{"formula": "(110) cubic Ge surface", "sg": "#206", "case": "H-passivated thin film, t = 4.9 Å", "xc": "LDA", "electron affinity [eV]": 3.57}